Calculated properties

According to DFT (PBEsol), WNi5PtCu5 (space group Cm) (remark: doubtful: the average over energy may be far from the value at the Fermi level itself, and can even change the other way) has a DOS near EF (about ±0.4 eV) of 0.618 states/eV per atom.